Within r2SCAN+rVV10, CoHf4Zr (P4/mmm, no. 123) is found to have an E_f of -0.05 eV per atom.
SnKAs (P6_3mc, no. 186) (with the lattice vectors of KSnSb) was studied in rSCAN, where its hole eff. mass (directional harmonic avg.) equals 0.377 m_0.
PbSe3 (P2_1/m, no. 11) was studied in HSEsol, where its calculated band-gap energy equals 0.47 eV.
Within LDA, SnHgCu2S3Se (Cm, no. 8) (remark: doubtful: it includes the strain energy of another functional's geometry) is found to have an E_f of -0.37 eV per atom.
Within MVS, Ca5P8 (C2/m, no. 12) (under biaxial strain of -1% in the (001) plane) (remark: doubtful) is found to have an electron band mass of 0.48 m_0.
PtCoMnMg (P-42m, no. 111) (under biaxial strain of +1% in the (100) plane) was studied in MACE-MPA-0 (machine-learned potential), where its atomic volume equals 14.1 Å³/atom.
Within LDA, CoNbTaTi (F-43m, no. 216) is found to have an atomic volume of 14.6 Å³/atom.
LaCeCu2Ge2 (P-6m2) was studied in MACE-MPA-0 (machine-learned potential), where its Voigt–Reuss–Hill shear modulus equals 36.68 GPa, its Hill-averaged Young's modulus equals 93.21 GPa, its elastic constant C11 equals 138.3 GPa, its elastic constant C12 equals 39.17 GPa, its elastic constant C13 equals 50.20 GPa and its elastic constant C33 equals 75.23 GPa.